Calculated properties

formula  space group  method  volume [Å³/atom]
WTiCAl  No. 160  DFT-PBE  14